Computed values

crystal  symmetry  case  method  remark  result
dolomite-type barium titanium borate  -  substitutional samarium impurity at the barium site, in the growth regime where the defect forms most readily  r2SCAN with HSE06 band edges  further charges may be stable; The perfect crystal gains by a distortion that a defect or a carrier set off in another calculation, so it is probably unstable at 0 K, and these numbers are for the undistorted form  midgap formation energy -0.07 eV
Zn₄In₂O₇  P6₃/mmc  holes  r2SCAN + SOC  The undoped crystal's own electrons and holes change the coefficient by 10 μV/K or more up to 10¹⁸ per cm³ at 900 K, and the second set's often at heavier doping and lower temperature too. Those values hang on the gap, and on giving electrons and holes the same relaxation time. r2SCAN usually makes a gap too narrow  Seebeck coefficient (1e+18 cm⁻³ doping, 900 K) 546 uV/K
amorphous SrTiO₃  -  carbon interstitial, site average  HSE06 hybrid DFT  this method missed its lab check; a learned potential made the glass; only 3 of 6 sites gave a value  vertical (Franck–Condon) +1 → 0 transition level below the CBM 0.24 eV
YCo₂NiB  P4/mmm  -  r2SCAN + SOC  -  Co orbital moment for magnetization along [1 1̄ 0] 0.045 μB
LiCa₂C₃H  P4/mbm  carbon monovacancy, crystallographic site 2d, (x, y, z) = (0, 0.5, 0)  DD-RSH-CAM  -  trap level E_t − E_v (2+/+) 1.15 eV; trap depth E_c − E_t (2+/+) 1.18 eV; trap level E_t − E_v (+/0) 1.36 eV; trap depth E_c − E_t (+/0) 0.97 eV; trap level E_t − E_v (0/-) 1.80 eV; trap depth E_c − E_t (0/-) 0.53 eV
KAuSe2  P4/mbm  197Au Mössbauer spectrum  r2SCAN+rVV10  -  electric quadrupole splitting at the gold nucleus 2.39 mm/s; electric field gradient V_zz at Au 22.0 ×10²¹ V/m²; η of the EFG at Au 0.39
Ca₄SiN₄  P2₁/c  nitrogen self-interstitial  r2SCAN with HSE06 band edges  further charges may be stable  number of unpaired spins in charge state +3 0.00
K2OsO2Cl4  I4/mmm  189Os Mössbauer spectrum  r2SCAN meta-GGA  -  Os Mössbauer quadrupole coupling constant e²qQ -50.53 mm/s; electric field gradient V_zz at Os -70.9 ×10²¹ V/m²; η of the EFG at Os 0.00
magnesium orthotellurate  R3  oxygen self-interstitial, in the growth regime where the defect forms most readily  r2SCAN with HSE06 band edges  -  formation energy in the +2 charge state with the Fermi level at the valence band maximum 1.27 eV
Bi₂Ge₃S₆  R3m  -  HSE06 + SOC  -  thermopower S (undoped, c direction, 300 K) 5 uV/K; thermopower S (undoped, c direction, 600 K) 16 uV/K; thermopower S (undoped, c direction, 900 K) 34 uV/K
AgNi₂O₄  R3̄m  -  r2SCAN meta-GGA  -  spin-wave stiffness constant D 1090 meV Å²; exchange stiffness A 5.8 pJ/m
I41md TaP(001) on R-3c LaCuO3(01-12)  -  -  r2SCAN+rVV10  the work of separation and contact potential missed their lab checks  work per unit area to separate the interface into two free surfaces 5.69 J m-2; ΔΦ (TaP relative to LaCuO₃) -1.88 eV
CuIrF₆  C2/c  193Ir Mössbauer spectrum  r2SCAN meta-GGA  -  electric quadrupole splitting at the iridium nucleus -4.83 mm/s; electric field gradient V_zz at Ir -31.1 ×10²¹ V/m²; η of the EFG at Ir 0.19
Ge2SiO6  C2/c  Al on Ge's site, in the growth that favours it most  r2SCAN with HSE06 band edges  further charges may be stable  midgap formation energy 1.00 eV
Ca2NiIrSn2  Ibam  193Ir Mössbauer spectrum  r2SCAN meta-GGA  -  electric quadrupole splitting at the iridium nucleus -0.14 mm/s; electric field gradient V_zz at Ir -0.93 ×10²¹ V/m²; η of the EFG at Ir 0.01
PbS (100)/Cu₂CdGeSe₄ (001) interface  -  -  r2SCAN+rVV10 with HSE06 band edges  -  electron barrier from Cu₂CdGeSe₄ into PbS -0.36 eV